Calculated properties

[DFT (r2SCAN)] KThF₄ (space group Pm): enthalpy of formation = -3.63 eV per atom